Calculated properties

At the r²SCAN level, Lu₂Ir₃Si₅ (space group No. 72) (r2SCAN structure, axes c < a < b) shows a ballistic conductance per unit area across the (111) plane of 0.273 ×10¹⁵ S/m².